Calculated properties

Q: What does r2SCAN+rVV10 give for strontium- and tin-codoped wurtzite GaN, with 16.7% and 16.7% of cation sites occupied, respectively (no applied stress, one SQS realization with cell contents Ga32Sr8Sn8N48) (remark: not checked against measurements; the gap is narrow, which makes responses unsure; linear only in small strains)?
A: The √(C33^D/ρ) is 6.28 km/s.

Q: What does DD-PBE0 on HSE06 geometries give for osmium replacing aluminum (Os_Al) in AlN (aluminum nitride) (0 charge state, S = 1/2, symmetry close to Cs)?
A: The total spin population on the Al atoms is 0.09 electrons, the total spin population on the N atoms is 0.26 electrons and the total spin population on the Os atoms is 0.65 electrons.

Q: What does r2SCAN give for an O atom (bonded to 3 Ga; 2.70 Å from the defect) at interstitial H (charge -1; as H on metal; nearest metals Ga at 1.5 Å, Zn at 2.0 Å, Ga at 3.0 Å, Ga at 3.3 Å and Ga at 3.3 Å) in amorphous GaZnO_x (Ga/Zn = 5/1) (remark: such values missed their lab check; a learned potential made the glass; usually not the lowest form at this charge; includes a lasting rearrangement of the glass)?
A: The electric quadrupole coupling constant C_Q of the O-17 nucleus is 6.54 MHz and the electric field gradient asymmetry parameter is 0.24.

Q: What does LDA give for the P21/c monoclinic phase of Hf0.5Zr0.5O2 with C dopants at 3.12% of anion sites and charge-neutralizing O vacancies at 3.12% of sites (no applied stress, one SQS realization with cell contents Hf16Zr16C2O60) (remark: not checked against measurements)?
A: The energy difference from the polar Pca2_1 phase, E − E(Pca2_1) is -36.5 meV per formula unit.

Task: estimate the PBEsol result for the band of the C-H stretch of CH bonded to two C and two Mo (4 modes per cell) at the reacting site before the step C5H5* + H* → CpH (earlier: CpH dissociates at a bond to H) on bare (110)-oriented Mo (simulation cell of 1.1 nm²) (remark: not checked against measurements).
Answer: absolute IR intensity A per cell (E-field perpendicular to the surface) 0.7 km/mol

Q: What does HSE06 ΔSCF give for an N atom (bonded to 3 Si at 1.66 to 1.73 Å; 2.3 Å from the defect's centre; 3.9 Å into the amorphous Si3N4 from the interface at the N face (000-1) of Al0.25Ga0.75N) at an N vacancy (charge -1; 4.0 Å into the amorphous Si3N4 from the interface at the N face (000-1) of Al0.25Ga0.75N) in a stack of Si3N4 on polar Al0.25Ga0.75N surfaces (remark: atoms' shifts narrowly missed their lab check; one small model of the interface; a bond of the stack has broken; includes this model's interface dipole)?
A: The N 1s CLS vs. the mean BE in the defect-free Al0.25Ga0.75N interior is -0.74 eV.

Task: estimate the binary-encounter-Bethe (BEB) theory on G0W0 levels//ωB97X-D3(BJ) result for gaseous AsH2(NEtMe) (name: (ethylmethylamino)arsine) (remark: this method missed its lab check).
Answer: maximum total ionisation cross section by electron impact 16.3 Å²

Q: What does r2SCAN give for C on In's site at the In core of the 90° Shockley partial in InP [F-43m] (Burgers vector 1/6⟨112⟩, line along ⟨110⟩, glide plane (111), core structure: glide set, with the double-period reconstruction, one defect per 16.7 Å of line) (remark: not checked against measurements)?
A: The ε(+1/0) − E_VBM in the bulk is 0.73 eV.

Q: What does RPBE//rev-vdW-DF2 give for RhCl(CO)2 adsorbed on the C2H5-precovered (4.0 nm⁻²), Al/Rh-terminated RhAl(110) surface (A = 1.01 nm²) (remark: the same calculation in rev-vdW-DF2 missed its lab check on clean surfaces; an adsorbed state may be short-lived; it may split as it lands)?
A: The ΔE_ads relative to the clean surface (positive = weaker adsorption) is 0.99 eV.

Q: What does RPBE on r2SCAN geometries give for Ge on Mo's site in amorphous Mo2C (mean over sites) (remark: not checked against measurements; a learned potential made the glass)?
A: The formation energy of the substitutional atom, bulk Ge and Mo references is 0.49 eV.

Task: estimate the r2SCAN result for silver replacing aluminum (Ag_Al) in PtAl2 (platinum dialuminide) [Fm-3m] (remark: not checked against measurements).
Answer: defect formation energy of dissolved Ag, chemical potentials fixed by bulk Ag and bulk Al 1.74 eV

Q: What does harmonic transition-state theory on RPBE//rev-vdW-DF2 give for the reaction CN* → C* + N* on Al/Co-terminated CoAl(110) precovered with 3.3 I per nm² (A = 0.91 nm²)?
A: The log10 kf(200 °C) in s⁻¹ is -15.2, the log10 kf(300 °C) in s⁻¹ is -10.4, the log10 kf(400 °C) in s⁻¹ is -7.0 and the base-10 logarithm of the per-site reverse rate constant in s⁻¹ at 300 °C and unit coverages is -3.5.

Task: estimate the HSE06-D3//r2SCAN+rVV10 result for N2 adsorbed on chlorinated rutile TiO2(110), with 2.6 terminal Cl and 2.6 bridging Cl per nm² (coverage 0.87 per nm², intact) (remark: not checked against measurements; depends on the slab's thickness).
Answer: binding energy to the surface (negative if bound) -0.42 eV

Task: estimate the r2SCAN on HSE06 geometries result for the vacancy-nitrogen pair (V_O–N_O) in zircon-type ZrSiO4 (charge 0, spin 1/2, about Cs symmetry, nucleus: Zr with 7 O at 2.06 to 2.24 Å, 3.76 Å from the atom with the most spin) (remark: this charge is never the stable one).
Answer: quadrupolar coupling constant of ⁹¹Zr -51.2 MHz and N↑ − N↓ in the atom's Voronoi cell 0.119 electrons

Q: What does ωB97M-V//r2SCAN+rVV10 give for the reaction La(tfac)3* + 3 H* (on O) → La vacancy holding 3 H + La(tfac)3(g) (tfac = trifluoroacetylacetonate) at a top La atom (originally bonded to 6 O) on bare hexagonal La2O3(0001) (1.20 nm² cell) (remark: not checked against measurements; crowded by its periodic images)?
A: The energy to desorb the etch product is 4.93 eV.

Task: estimate the r2SCAN result for Be on C's site next to Ge on C's site in C [Fd-3m] (in its lowest form at each charge).
Answer: relaxation volume for q = -1, EF at the VBM 13.4 Å3, ΔV_rel (q = -1, EF = EC) 12.5 Å3, formation energy shift per percent of tensile biaxial (001) strain, q = -1, at EF = EV -671 meV/%, strain derivative of the defect formation energy for uniaxial stress along [110] (tensile strain positive), charge state -1, EF at the VBM, minimum over defect orientations -400 meV/% and max. dE_f/dε over orientations (uniaxial stress ∥ [110], tensile ε > 0, q = -1, EF = E_VBM) -262 meV/%

Task: estimate the HSE06 ΔSCF on r2SCAN+rVV10 geometries result for an N atom (bonded to 2 H and N) of intact adsorbed N2H4 on bare β-Si3N4(0001) (coverage 0.67 per nm²) (remark: not checked against measurements; the surface is metastable, as it has a lower form).
Answer: N 1s XPS chemical shift referenced to the N atom bonded to N and 2 H in the free N2H4 molecule 0.44 eV

Q: What does PBEsol ΔSCF on r2SCAN+rVV10 geometries give for an O atom (in a molecule with no bond to the surface; bonded to H and O; donating an H bond to O; one of 2 alike) of intact adsorbed H2O2 on (101)-oriented α-cristobalite SiO2 with surface concentrations of 2.4 × 10¹⁴ OSi(CH3)3/cm² and 2.4 × 10¹⁴ OH/cm² (θ = 0.61 nm⁻²) (remark: its lab check passed, but had no case like this; one of several forms of this termination; at best metastable, as a reacted form is lower; less sure, as electrons probably drifted into a level that the hole pulls down)?
A: The O 1s core-level binding energy (CLBE, from the surface's pre-adsorption vacuum level, aligned to one measured peak) is 538.41 eV and the O 1s core-level shift with respect to the substrate line is 1.19 eV.

Task: estimate the PBEsol ΔSCF on HSE06 geometries result for a Ga atom (bonded to 4 N at 1.85 to 1.98 Å; 3.1 Å from the defect's centre; 4.2 Å into the GaN from the interface at the N face (000-1) of GaN) at a Ga vacancy (charge -2; spin moment 1 μB; 4.2 Å into the GaN from the interface at the N face (000-1) of GaN) in a stack of Al2O3/GaN(0001) interface (remark: atoms' shifts narrowly missed their lab check; one small model of the interface; the glass has partly ordered; the mean of any spin-split line).
Answer: defect-induced shift in the Ga 2p binding energy of the same atom -1.03 eV

Task: estimate the detailed balance with unit sticking on r2SCAN+rVV10//rev-vdW-DF2 result for NiCl2(ads) on the mixed Ni–Si termination of NiSi(010) (unit cell edges b < a < c) (remark: the same calculation in rev-vdW-DF2 missed its lab check on binding energies; some starts fell apart, so it may be short-lived).
Answer: log10(kd/s⁻¹) for desorption at 200 °C -21.8, log10(kd/s⁻¹) for desorption at 300 °C -15.0 and log10(kd/s⁻¹) for desorption at 400 °C -10.3

Task: estimate the RPBE//rev-vdW-DF2 result for CH3C(O)2CHC(O)O* → CH3C(O)2CC(O)O* + H* on Rh(100) (remark: not checked against measurements).
Answer: ΔE_rxn (species adsorbed separately) 0.09 eV

Task: estimate the optB88-vdW on rev-vdW-DF2 geometries result for an ordered monolayer of the carboxylic acid C19H38O2 (R-COOH → RCOO* + ½ H2, R = octadecyl) on W(110) (clean surface) (areal density 4.72 nm⁻², 1-molecule supercell) (remark: this kind of calculation missed its lab check; such changes were mostly too negative; noisy by about 0.05 eV; a carboxylate has bent over, and binds through its carbon too).
Answer: change in work function after coating (Δφ) -1.09 eV

Task: estimate the harmonic transition-state theory on RPBE//rev-vdW-DF2 result for the reaction Al(CH3)(Cp)* → Al(CH3)* + (Cp)* on Al-terminated Ni2Al3(10-11).
Answer: log10 kf(200 °C) in s⁻¹ 11.3, log10 kf(300 °C) in s⁻¹ 11.7, log10 kf(400 °C) in s⁻¹ 12.0 and base-10 logarithm of the per-site reverse rate constant in s⁻¹ at 300 °C and unit coverages 1.2

Task: estimate the HSE06 result for the magnesium-chlorine pair (Mg_Zr–Cl_O) in monoclinic zirconium dioxide (charge -2, spin 1/2, on the O site with 3 Zr at a mean 2.09 Å, about C1 symmetry, nucleus: Zr with 7 O at 2.05 to 2.29 Å, 3.29 Å from the atom with the most spin).
Answer: N↑ − N↓ in the atom's Voronoi cell 0.037 electrons, spin-up minus spin-down s occupation in the atom's PAW sphere 0.002 electrons and Nd↑ − Nd↓ in the atom's PAW sphere 0.025 electrons